[PBEsol on r2SCAN geometries] interstitial Sb in amorphous Zr61Ni39, relaxed from the largest voids, mean over sites (remark: the same calculation in r2SCAN missed its lab check; a learned potential made the glass; single hops understate the barrier to diffusion): Em of the easiest single hop = 1.27 eV
[DFT (r2SCAN)] interstitial Cu in amorphous W2C, relaxed from the largest voids, mean over sites (remark: this method missed its lab check; a learned potential made the glass; other atoms move most in some hops; the glass settled further at some sites; single hops understate the barrier to diffusion): Em of the easiest single hop = 2.15 eV, solution energy at the saddle point of the lowest-barrier hop, relative to bulk Cu = 2.99 eV
[DFT (r2SCAN)] an extra Ag atom in amorphous Ti42Si8N50, relaxed from the largest voids, mean over sites (remark: this method missed its lab check; a learned potential made the glass; the glass settled further at some sites; single hops understate the barrier to diffusion): Em of the easiest single hop = 2.03 eV, solution energy at the saddle point of the lowest-barrier hop, relative to bulk Ag = 3.02 eV
[DFT (r2SCAN)] interstitial Sn in amorphous Ta50Si20N30, relaxed from the largest voids, mean over sites (remark: this method missed its lab check; a learned potential made the glass; single hops understate the barrier to diffusion): Em of the easiest single hop = 1.88 eV, solution energy at the saddle point of the lowest-barrier hop, relative to bulk Sn = 3.60 eV
[PBEsol on r2SCAN geometries] interstitial Sn in amorphous Ti37Al27C36, relaxed from the largest voids, mean over sites (remark: the same calculation in r2SCAN missed its lab check; a learned potential made the glass; other atoms move most in some hops; some hops don't start from their lowest state; single hops understate the barrier to diffusion): Em of the easiest single hop = 1.22 eV, solution energy at the saddle point of the lowest-barrier hop, relative to bulk Sn = 2.33 eV
[DFT (r2SCAN)] interstitial Ti in amorphous WSi2, relaxed from the largest voids, mean over sites (remark: this method missed its lab check; a learned potential made the glass; single hops understate the barrier to diffusion): Em of the easiest single hop = 1.30 eV, solution energy at the saddle point of the lowest-barrier hop, relative to bulk Ti = 0.08 eV
[PBEsol on r2SCAN geometries] interstitial Ir in amorphous Ta4N, relaxed from the largest voids, mean over sites (remark: the same calculation in r2SCAN missed its lab check; a learned potential made the glass; other atoms move most in some hops; single hops understate the barrier to diffusion): Em of the easiest single hop = 2.25 eV, solution energy at the saddle point of the lowest-barrier hop, relative to bulk Ir = 1.02 eV
[RPBE on r2SCAN geometries] an extra Ru atom in amorphous W36Si14N50, relaxed from the largest voids, mean over sites (remark: the same calculation in r2SCAN missed its lab check; a learned potential made the glass; the glass settled further at some sites; single hops understate the barrier to diffusion): Em of the easiest single hop = 1.00 eV, solution energy at the saddle point of the lowest-barrier hop, relative to bulk Ru = 2.01 eV
[DFT (r2SCAN)] interstitial Cu in amorphous Ti38B25N37, relaxed from the largest voids, mean over sites (remark: this method missed its lab check; a learned potential made the glass; the glass settled further at some sites; single hops understate the barrier to diffusion): Em of the easiest single hop = 0.93 eV, solution energy at the saddle point of the lowest-barrier hop, relative to bulk Cu = 1.91 eV
[DFT (r2SCAN)] interstitial Rh in amorphous Ta4N, relaxed from the largest voids, mean over sites (remark: this method missed its lab check; a learned potential made the glass; single hops understate the barrier to diffusion): Em of the easiest single hop = 2.28 eV, solution energy at the saddle point of the lowest-barrier hop, relative to bulk Rh = 1.13 eV
[PBEsol on r2SCAN geometries] an extra Ta atom in amorphous Ti47N33O20, relaxed from the largest voids, mean over sites (remark: the same calculation in r2SCAN missed its lab check; a learned potential made the glass; single hops understate the barrier to diffusion): Em of the easiest single hop = 1.39 eV, solution energy at the saddle point of the lowest-barrier hop, relative to bulk Ta = 1.62 eV
[DFT (r2SCAN)] an extra In atom in amorphous Ta50Si20N30, relaxed from the largest voids, mean over sites (remark: this method missed its lab check; a learned potential made the glass; the glass settled further at some sites; single hops understate the barrier to diffusion): Em of the easiest single hop = 2.09 eV, solution energy at the saddle point of the lowest-barrier hop, relative to bulk In = 3.73 eV
[PBEsol on r2SCAN geometries] interstitial Nb in amorphous Ta4N5, relaxed from the largest voids, mean over sites (remark: the same calculation in r2SCAN missed its lab check; a learned potential made the glass; single hops understate the barrier to diffusion): Em of the easiest single hop = 1.90 eV, solution energy at the saddle point of the lowest-barrier hop, relative to bulk Nb = 1.11 eV
[PBEsol on r2SCAN geometries] an extra Zn atom in amorphous TiN, relaxed from the largest voids, mean over sites (remark: the same calculation in r2SCAN missed its lab check; a learned potential made the glass; single hops understate the barrier to diffusion): Em of the easiest single hop = 1.45 eV, solution energy at the saddle point of the lowest-barrier hop, relative to bulk Zn = 2.61 eV
[DFT (r2SCAN)] an extra Cu atom in amorphous Ni55W45, relaxed from the largest voids, mean over sites (remark: this method missed its lab check; a learned potential made the glass; single hops understate the barrier to diffusion): Em of the easiest single hop = 1.79 eV
[RPBE on r2SCAN geometries] interstitial P in amorphous Ta2N, relaxed from the largest voids, mean over sites (remark: the same calculation in r2SCAN missed its lab check; a learned potential made the glass; the glass settled further at some sites; other atoms move most in some hops; single hops understate the barrier to diffusion): Em of the easiest single hop = 1.93 eV, solution energy at the saddle point of the lowest-barrier hop, relative to bulk P = 0.22 eV